According to r2SCAN on HSE06 geometries, the calcium-fluorine pair (Ca_{Y}–F_{O}) in bixbyite yttria (charge -1, spin 1/2, on the Y site with 6 O at a mean 2.28 Å, about C1 symmetry, nucleus: Y with 5 O at 2.22 to 2.33 Å and 1 F at 2.42 Å, 4.0 Å from the atom with the most spin) (remark: hardly checked against measurements for such a metal; the orbital term is left out, and may be large; the isotropic part lacks core polarization) has an isotropic ⁸⁹Y hyperfine coupling a of -31.5 MHz and an axial ⁸⁹Y hyperfine coupling b (A∥ = a + 2b) of -3.76 MHz.